GGA-PBEsol predicts that Ta<sub>2</sub>MnPt<sub>9</sub> [P4/mmm] has a density of states within about 0.4 eV of the Fermi level of 0.416 states/eV per atom, a spin polarisation near the Fermi level of -2.35 %, a shear modulus (Hill average) of 119.1 GPa, a Young's modulus (Hill average) of 311.0 GPa, an elastic constant C11 of 393.3 GPa and an elastic constant C12 of 205.9 GPa.